{"compound": "galena (PbS)", "space_group": "Fm3̄m", "system": "(001)-oriented surface, 8.9 Å thick film", "method": "DFT (PBE)", "electron affinity [eV]": 3.38, "measured": "PbS (Fm-3m): electron affinity = 4.6 eV (300 K)"}